crystal & space group & system & theory & remark & result \\
\hline
CsRb$_{2}$CdH$_{5}$ & I4/mcm, No. 140 & cadmium vacancy & r²SCAN with HSE06 band edges & - & zero phonon line (electron capture at charge +2) 2.05 eV; relaxation energy (electron capture at charge +2) 0.85 eV; mean phonon energy (electron capture at charge +2) 135 meV; classical barrier to nonradiative capture (electron capture at charge +2) 0.42 eV; emission peak if radiative (electron capture at charge +2) 1.20 eV; emission width at 300 K (electron capture at charge +2) 0.80 eV \\
C2H10N2O6P2Zn2 & P21/c & Cl on O's site, site 4e at 0.43 0.73 0.2 & r²SCAN+rVV10 with HSE06 band edges & - & zero phonon line (hole capture at charge 0) 3.70 eV; relaxation energy (hole capture at charge 0) 2.49 eV; mean phonon energy (hole capture at charge 0) 56 meV; lower bound on the Huang Rhys factor (hole capture at charge 0) 44.8; classical barrier to nonradiative capture (hole capture at charge 0) 0.15 eV; emission peak if radiative (hole capture at charge 0) 1.21 eV \\
δ-GeS2 & I41/acd & interstitial Ge & r²SCAN+rVV10 with HSE06 band edges & further charges may be stable & zero phonon line (hole capture at charge +1) 1.92 eV; relaxation energy (hole capture at charge +1) 0.95 eV; mean phonon energy (hole capture at charge +1) 27 meV; lower bound on the Huang Rhys factor (hole capture at charge +1) 35.6; classical barrier to nonradiative capture (hole capture at charge +1) 0.25 eV; emission peak if radiative (hole capture at charge +1) 0.98 eV \\
BaLaAgSe$_{2}$S & Cmcm, No. 63 & selenium vacancy & r²SCAN+rVV10 with HSE06 band edges & further charges may be stable & zero phonon line (electron capture at charge +2) 1.26 eV; relaxation energy (electron capture at charge +2) 0.62 eV; mean phonon energy (electron capture at charge +2) 13 meV; lower bound on the Huang Rhys factor (electron capture at charge +2) 46.2; classical barrier to nonradiative capture (electron capture at charge +2) 0.16 eV; emission peak if radiative (electron capture at charge +2) 0.64 eV \\
Mg3Se2S & Cc & Mg vacancy, site 4a at 0.02 0.42 0.01 & r²SCAN+rVV10 with HSE06 band edges & further charges may be stable & zero phonon line (electron capture at charge -1) 1.47 eV; relaxation energy (electron capture at charge -1) 0.57 eV; mean phonon energy (electron capture at charge -1) 31 meV; lower bound on the Huang Rhys factor (electron capture at charge -1) 18.3; classical barrier to nonradiative capture (electron capture at charge -1) 0.35 eV; emission peak if radiative (electron capture at charge -1) 0.90 eV \\
SrV$_{2}$O$_{6}$ & C2/m, No. 12 & chromium dopant on a vanadium site & r²SCAN with HSE06 band edges & The perfect crystal gains by a distortion that a defect or a carrier set off in another calculation, so it is probably unstable at 0 K, and these numbers are for the undistorted form & zero phonon line (hole capture at charge 0) 2.01 eV; relaxation energy (hole capture at charge 0) 0.95 eV; mean phonon energy (hole capture at charge 0) 73 meV; classical barrier to nonradiative capture (hole capture at charge 0) 0.30 eV; emission peak if radiative (hole capture at charge 0) 1.06 eV; emission width at 300 K (hole capture at charge 0) 0.66 eV \\
rhombohedral In$_{2}$O$_{3}$ & - & chromium dopant on an indium site & r²SCAN with HSE06 band edges & - & zero phonon line (electron capture at charge +2) 1.44 eV; relaxation energy (electron capture at charge +2) 0.82 eV; mean phonon energy (electron capture at charge +2) 73 meV; lower bound on the Huang Rhys factor (electron capture at charge +2) 11.1; classical barrier to nonradiative capture (electron capture at charge +2) 0.12 eV; emission peak if radiative (electron capture at charge +2) 0.62 eV \\
Lu$_{2}$O$_{2}$(O$_{2}$) & C2/m, No. 12 & carbon dopant on an oxygen site, Wyckoff position 4i (0.4, 0, 0.55) & r²SCAN with HSE06 band edges & - & zero phonon line (hole capture at charge -2) 3.18 eV; relaxation energy (hole capture at charge -2) 1.01 eV; mean phonon energy (hole capture at charge -2) 48 meV; lower bound on the Huang Rhys factor (hole capture at charge -2) 21.3; classical barrier to nonradiative capture (hole capture at charge -2) 1.16 eV; emission peak if radiative (hole capture at charge -2) 2.17 eV \\